{"compound": "Y3ScO", "space_group": "Pm-3m", "method": "DFT-PBEsol", "density of states within about 0.4 eV of the Fermi level [states/eV per atom]": 1.123}
{"compound": "YCu3Al2", "space_group": "Cmmm", "method": "N12", "density of states within about 0.4 eV of the Fermi level [states/eV per atom]": 0.401}
{"compound": "Ta2CrS6", "space_group": "C2/m", "system": "neutral vacant S site (next to 1 Cr and 2 Ta), cell size N_atoms = 36", "method": "rVV10", "density of states within about 0.4 eV of the Fermi level [states/eV per atom]": 0.283, "spin polarisation near the Fermi level [%]": -33.99, "net spin moment of the cell [μB]": 8.046, "largest spin moment on one atom [μB]": 2.487}
{"compound": "Pu2BiSb", "space_group": "P4/mmm", "method": "BEEF-vdW", "density of states within about 0.4 eV of the Fermi level [states/eV per atom]": 3.307, "spin polarisation near the Fermi level [%]": 89.09, "largest spin moment on one atom [μB]": 5.184, "energy of mixing from PuBi and PuSb in the Fm-3m structure [meV/atom]": 7.716}
{"compound": "Mg2WMoO6", "space_group": "R3", "method": "DFT-PBEsol", "density of states within about 0.4 eV of the Fermi level [states/eV per atom]": 0.399, "spin polarisation near the Fermi level [%]": -28.53, "largest spin moment on one atom [μB]": 1.309}
{"compound": "Ti6Al2N", "space_group": "P-3m1", "system": "neutral Ti-on-Al antisite, cell size N_atoms = 27", "method": "hybrid DFT (HSE06)", "density of states within about 0.4 eV of the Fermi level [states/eV per atom]": 0.603}
{"compound": "CoMoP2", "space_group": "P6_3/mmc", "method": "vdW-DF-C09", "density of states within about 0.4 eV of the Fermi level [states/eV per atom]": 0.410}
{"compound": "MgLa2InN", "space_group": "P4/mmm", "system": "neutral In self-interstitial, cell size N_atoms = 30", "method": "DFT-PBEsol", "density of states within about 0.4 eV of the Fermi level [states/eV per atom]": 0.479}
{"compound": "La2Pd4GeAs3", "space_group": "P-4m2", "method": "hybrid DFT (HSE06)", "density of states within about 0.4 eV of the Fermi level [states/eV per atom]": 0.334}
{"compound": "AlB2-type ZrB2", "space_group": "P6/mmm", "method": "DFT (LDA)", "density of states within about 0.4 eV of the Fermi level [states/eV per atom]": 0.095}
{"compound": "Mo8P5", "space_group": "Pm", "method": "r2SCAN+SOC", "density of states within about 0.4 eV of the Fermi level [states/eV per atom]": 0.529}
{"compound": "Nb3WMo4", "space_group": "P4/mmm", "method": "DFT (r2SCAN)", "density of states within about 0.4 eV of the Fermi level [states/eV per atom]": 0.558}